According to r²SCAN, a Ga atom (bonded to 4 O; 3.96 Å from the defect) at an O vacancy (charge 0; the missing O was bonded to 3 In and 1 Zn; nearest metals In at 1.9 Å, In at 2.2 Å, Zn at 2.5 Å, In at 2.6 Å and Ga at 3.2 Å) in amorphous phase of In-Ga-Zn-O with 4:1:1 cation stoichiometry (remark: not checked against measurements; a learned potential made the glass; with the core hole its sign may differ) has an initial-state contribution to the Ga 1s binding energy shift from the average over Ga atoms in the defect-free film of 0.00 eV and a defect-induced initial-state shift in the Ga 1s binding energy of the same atom of 0.10 eV.
At the r²SCAN+rVV10 level, a Sb monomer on Nb(110) shows a d(ad–Nb), shortest, most stable site of 2.75 angstrom, a perpendicular height over the clean surface's highest atom, in the most favorable site of 2.12 angstrom, a net atomic charge from Bader analysis at the most stable site of -0.74 e and an adatom local spin magnetic moment, magnitude, by Hirshfeld analysis at the energetically most favourable site of 0.00 μB.
At the HSE level, Cl_O in amorphous In-Ga-Zn-O (In:Ga:Zn = 10:1:1) (mean over sites) (remark: a learned potential made the glass; not checked against measurements; the sites that gave a value needn't be typical; some of the neutral vacancies are shallow in r2SCAN, and may ionise in a larger cell) shows a Fermi level, counted upwards from the conduction band minimum, at which the ion takes two electrons and parts into a neutral O vacancy and a distant ion (charge +1) of 0.59 eV.
At the harmonic transition-state theory on rev-vdW-DF2 level, the dissociation of adsorbed WOCl4 into adsorbed WCl4 and O on I-covered, Si-terminated tetragonal WSi2(112) (5.6 I nm⁻²) (1.24 nm² cell) (remark: this method missed its lab check on clean surfaces' barriers; the layer has a lower arrangement that the search missed; the barrier may be too high, as the path starts above the reactants' lowest state; the surface itself rearranges; the layer rearranges into a higher form than its reference, and a lower one may exist; may include a further rebuilding of the surface; may be too fast, as any rise to the separated fragments isn't counted) shows a log10 of the probability of reaction per impinging gas molecule at 300 °C, provided the layer does not block it of -10.6.